Computed values

* CH3 adsorbed on Si-terminated tetragonal MoSi2(112) precovered with 6.5 CH3 per nm², 1.24 nm² of surface per periodic cell: rev-vdW-DF2 (remark: the surface itself rearranges; the layer rearranges into a higher form than its reference, and a lower one may exist; the layer has a lower arrangement that the search missed; may include a further rebuilding of the surface) d$_{min}$(C–Si), adsorbate C to surface Si 1.92 Å, C–H bond length in the adsorbate 1.10 Å
* cyclo[C(CCH2)CHCHCHCH] adsorbed on Ni-terminated δ-Ni2Si(100) (axes b < a < c) precovered with 15.3 Si per nm², 1.05 nm² of surface per periodic cell: rev-vdW-DF2 (remark: the surface itself rearranges) d$_{min}$(C–Si), adsorbate C to surface Si 1.89 Å, longest C-C bond length in the adsorbate 1.55 Å